Simulation summary

When interstitial F next to interstitial H in bixbyite In2O3 [Ia-3] (in its lowest form at each charge) is calculated with HSEsol (remark: not checked against measurements), the lowest principal value of the elastic dipole (positive if it expands the crystal) (charge 0) is 6.0 eV, the middle principal value of the elastic dipole (positive if it expands the crystal) (charge 0) is 11.5 eV and the highest principal value of the elastic dipole (positive if it expands the crystal) (charge 0) is 14.6 eV.
When gaseous InCl(PH3) (name: chloro(phosphine)indium) is calculated with binary-encounter-Bethe (BEB) theory on Hartree-Fock orbitals with an ωB97M-V threshold (remark: not checked against measurements), the electron-impact ionization rate coefficient (Maxwellian electrons, kT = 2 eV) is 5.4e-16 m³/s, the electron-impact ionization rate coefficient (Maxwellian electrons, kT = 3 eV) is 3.9e-15 m³/s, the electron-impact ionization rate coefficient (Maxwellian electrons, kT = 5 eV) is 2.2e-14 m³/s and the electron-impact ionization rate coefficient (Maxwellian electrons, kT = 10 eV) is 1e-13 m³/s.
When gaseous SeH(OtBu) (name: (tert-butoxo)hydridoselenium) is calculated with ωB97M-V without VV10//ωB97X-D3(BJ) (remark: not checked against measurements), the mean static electronic polarizability is 12.5 Å³.
When the band of the twist of SiH2 bonded to two Si (mixed with the wag of SiH2 bonded to two Si; one mode per cell) at the reacting site after the step Si2H6(g) → Si2H5* + H* (at the two atoms of one dimer (bare Si and bare Si)) on bare Si(001) slab with the (2×1) reconstruction (cell area 2.4 nm²) is calculated with DFT (PBEsol) (remark: the product may have lower forms), the harmonic wavenumber is 619 cm-1.
We ran r2SCAN meta-GGA on O2 Si1 [P3₁21] (alpha-quartz form, [21̄1̄3] tensile test, cell otherwise relaxed) (remark: the indices depend on the axes' setting, which may be turned 180° about c from the usual one) and found that its true tensile stress (at 7.2% tensile strain) is 6.16 GPa, its true tensile stress (at 7.5% tensile strain) is 6.78 GPa, its true tensile stress (at 8.8% tensile strain) is 9.21 GPa, its true tensile stress (at 10% tensile strain) is 11.7 GPa, its true tensile stress (at 12.5% tensile strain) is 16.8 GPa and its true tensile stress (at 15% tensile strain) is 21.8 GPa.
We ran RPBE//r2SCAN+rVV10 on the etch step (*N)2(*NH)SiF + HF(g) → (*N)2SiF2···*NH2 (HF adding across the Si-N back bond (to *NH); biaxially strained by -2%) on β-Si₃N₄(0001) with a mixed termination of 6.0 NH₂ nm⁻² and 6.0 NH nm⁻² (1.44 nm² surface cell) (remark: not checked against measurements) and found that its adsorption energy before reaction (negative if bound) is -0.23 eV and its reaction energy (from the separated reactants to the product) is 0.75 eV.
We ran DFT (PBEsol) on polar orthorhombic (Pca21) Hf0.5Zr0.5O2 with Mn on 6.25% of the cation sites and compensating vacancies on 3.12% of the O sites (stress-free, one quasi-random Hf15Zr15Mn2O62 cell) and found that its mean static permittivity (at fixed strain) is 24.1, its static permittivity along the long axis a (at fixed strain) is 21.0, its static permittivity along b (at fixed strain) is 25.2 and its static permittivity along the polar axis c (at fixed strain) is 26.0.
We ran LAK ΔSCF on r2SCAN geometries on a Ga atom (neighbours O at 1.83, 1.85 and 1.86 Å; H at 1.70 Å; nearest metal Ga at 2.99 Å; 1.7 Å from the defect) at an O vacancy holding one H (charge +1; as H on metal; the missing O was bonded to 1 In and 2 Ga; nearest metals Ga at 1.7 Å, Ga at 1.9 Å, In at 2.2 Å, Ga at 3.4 Å and In at 3.4 Å) in amorphous InGaZnO_x (In/Ga/Zn molar ratio 1/4/1) (remark: not checked against measurements; a learned potential made the glass; without the cell's charged background, about 0.2 eV higher per unit of positive charge) and found that its core-level Ga 2p binding-energy shift (relative to its element's mean in the defect-free film) is 0.67 eV.
We ran optB88-vdW on rev-vdW-DF2 geometries on an ordered monolayer of the carboxylic acid C5H10O2 (R-COOH → RCOO* + ½ H2, R = butyl) on bare Ag(111) substrate (coverage 5.56 molecules nm⁻², 2 per surface cell) (remark: this kind of calculation missed its lab check; such changes were mostly too negative; noisy by about 0.05 eV) and found that its change in work function on coating is -0.29 eV.
When Rh_La in hexagonal La₂O₃ [P3̄m1] is calculated with r2SCAN meta-GGA (remark: this charge state isn't settled), the Bader charge of the Rh atom (defect charge +6) is 1.95 e.
We ran PBEsol ΔSCF on r2SCAN+rVV10 geometries on a surface Ta atom (bonded to 5 N, and to F and Mo of the adsorbate; 0.2 Å below the adsorbate-free surface's top heavy atom) beside reacted MoF6 (split into F5Mo (on N and Ta) and F (on Ta)) on uncovered, distorted (100) face of TaN in its cubic phase (coverage 0.65 × 10¹⁴ cm⁻²) (remark: its lab check passed, but had no case like this; the thin slab distorts; the surface is metastable, as it has a lower form; the slab is probably too thin, so it may be 0.4 eV off; other products may be lower) and found that its core-level Ta 4f7/2 binding-energy shift (relative to the substrate's own line) is 0.23 eV.
When Ru adsorbed on free-standing single-layer h-BN is calculated with HSE06 hybrid DFT (remark: such values missed their lab check), the transition level above valence band (+1/0) is 1.33 eV, the transition level relative to the vacuum level (+1/0) is -5.24 eV, the transition level above valence band (0/-1) is 4.93 eV and the transition level relative to the vacuum level (0/-1) is -1.64 eV.
When the aqueous oxidation of the Si-Si bond of Si(OH)3-SiH2BH3⁻ (a cluster model of boron-doped silicon) by H2O2 (3 additional explicit water molecules, 1 M etchant, single-step oxidation, alternative to the lowest pathway found) is calculated with r2SCAN-D4/SMD//B3LYP-D4 (remark: this method missed its lab check), the Gibbs energy barrier at 25 °C (largest rise from the reactants or any minimum reached first) is 65.2 kJ/mol.
When Tc_Al in sapphire (Al₂O₃) (charge state -2) is calculated with r2SCAN meta-GGA (remark: such values missed their lab check), the initial-state O 1s binding-energy shift from the perfect crystal (mean over 3 atoms 2.1 Å from the defect's centre, the lower in value of 2 sorts there) is -1.54 eV, the initial-state O 1s binding-energy shift from the perfect crystal (mean over 3 atoms 2.1 Å from the defect's centre, the higher in value of 2 sorts there) is -1.28 eV, the initial-state O 1s binding-energy shift from the perfect crystal (mean over 3 atoms 3.3 Å from the defect's centre) is -0.75 eV and the initial-state O 1s binding-energy shift from the perfect crystal (one atom 4.3 Å from the defect's centre) is -0.96 eV.
We ran r2SCAN meta-GGA on a Zn atom (bonded to 4 O; 2.73 Å from the defect) at interstitial H (charge -1; as a hydroxyl; nearest metals Ga at 2.4 Å, Zn at 2.5 Å, Zn at 2.5 Å, Zn at 2.7 Å and Ga at 2.7 Å) in amorphous InGaZnO_x (In/Ga/Zn molar ratio 1/3/2) (remark: not checked against measurements; a learned potential made the glass; metals trap two of the electrons, and in HSE06 such forms are almost never as stable as charge +1; includes a lasting rearrangement of the glass; without the cell's charged background, about 0.2 eV higher per unit of positive charge; with the core hole its sign may differ) and found that its initial-state Zn 1s binding-energy shift (relative to its element's mean in the defect-free film) is 0.34 eV and its initial-state Zn 1s binding-energy shift (relative to the same atom without the defect) is 0.54 eV.
We ran HSE06 hybrid DFT on Ta on Cd's site in wurtzite CdSe [P63mc] and found that its distance from the Ta atom to its nearest neighbour, Se (charge +3) is 2.41 Å, its displacement of the Ta atom from the lattice site (charge +3) is 0.02 Å, its distance from the Ta atom to its nearest neighbour, Se (charge +2) is 2.48 Å and its displacement of the Ta atom from the lattice site (charge +2) is 0.02 Å.
We ran detailed balance with unit sticking on RPBE//rev-vdW-DF2 on adsorbed AlH₂Cl on Cu(111) (remark: the same calculation in rev-vdW-DF2 missed its lab check on binding energies) and found that its log10 of the desorption rate constant in s⁻¹ (200 °C) is 6.6, its log10 of the desorption rate constant in s⁻¹ (300 °C) is 8.3 and its log10 of the desorption rate constant in s⁻¹ (400 °C) is 9.5.
When the removal of one fluorine atom from an isolated SbHF molecule to leave SbH is calculated with ωB97M-V//ωB97X-D3(BJ) (remark: not checked against measurements), the bond dissociation energy at 0 K is 4.21 eV.
When the mean spectrum of 8 random O atoms in amorphous InGaZnO_x (In/Ga/Zn molar ratio 5/1/6) (quenched, defect-free, sample ID 3, 1 eV broadening applied, energy calibrant: measured ZnO peak) is calculated with r2SCAN with a full core hole (remark: such values missed their lab check; a learned potential made the glass), the onset of the O K-edge absorption (where the cross-section reaches 0.25 Mb) is 531.71 eV, the centroid of the O K-edge absorption (over 528 to 548 eV) is 538.47 eV and the peak energy of the O K-edge absorption (the only peak) is 533.8 eV.
When the etch step (*Ge)GeH3 + H(g) → *Ge• + GeH4(g) (H• breaking the last Ge-Ge back bond; once the site has reacted with 2 H2) on Ge(100)-(2×1), with one H on each dimer atom (1.28 nm² cell) is calculated with RPBE//r2SCAN+rVV10 (remark: not checked against measurements; may include the relief of strain in an etched pit), the reaction energy (from the separated reactants to the separated products) is -2.06 eV, the reaction energy (from the separated reactants to the adsorbed products, before desorption) is -1.89 eV and the desorption energy of the gaseous product is -0.17 eV.
We ran ωB97M-V//ωB97X-D3(BJ) on gas-phase bond cleavage in AsH₂(OH)⁻ yielding AsH(OH) + H⁻ (remark: not checked against measurements; more diffuse functions might bind the anion more; the ion is at best metastable) and found that its dissociation energy at 0 K is 1.70 eV.
When the third transition state in the aqueous cleavage of the B-O bond of B(OH)2-OPO(OH)2 (a cluster model of borophosphosilicate glass) by water (3 further explicit waters, in pure water, associative path; at this point: B-O breaks) is calculated with ωB97M-V/SMD//B3LYP-D4, the B-O Wiberg bond order (bond to the leaving group) is 0.36, the intrinsic atomic orbital charge on the central B is 0.92 e and the intrinsic atomic orbital charge on the leaving O is -0.95 e.
We ran rev-vdW-DF2 on cyclo[CCHCHCH(O)CHCH] adsorbed on Mo(110) and found that its shortest bond from adsorbate O to surface Mo is 2.09 Å, its shortest bond from adsorbate C to surface Mo is 2.19 Å, its O-C bond length within the adsorbate is 1.50 Å and its longest C-C bond length within the adsorbate is 1.52 Å.
We ran HSE06 ΔSCF on an N atom (bonded to 1 Al at 1.90 Å and 3 Ga at 1.92 to 1.99 Å; 2.3 Å from the defect's centre; 6.2 Å into the Al0.25Ga0.75N from the interface at the Ga face (0001) of GaN) at interstitial H (charge -1; 4.8 Å into the Al0.25Ga0.75N from the interface at the Ga face (0001) of GaN) in a stack of Al₀.₂₅Ga₀.₇₅N grown pseudomorphically on GaN(0001) (remark: atoms' shifts narrowly missed their lab check; one small model of the interface; the alloy is an ordered stand-in) and found that its core-level N 1s binding-energy shift (relative to the same atom without the defect) is -0.58 eV.